DFT results

## low-density amorphous structure of InGaZnO4 at 5.24 grams per cubic centimetre, Zn atom (bonded to 4 O; 3.53 Å from the defect) at an O vacancy holding two H (charge 0; as two H on metals; the missing O was bonded to 2 In and 2 Zn; nearest metals In at 1.9 Å, In at 2.2 Å, Zn at 2.3 Å, Zn at 2.3 Å and Ga at 3.4 Å)
LAK on r²SCAN geometries results
remark: such values missed their lab check; a learned potential made the glass
quadrupole coupling C_Q of ⁶⁷Zn: -38.1 MHz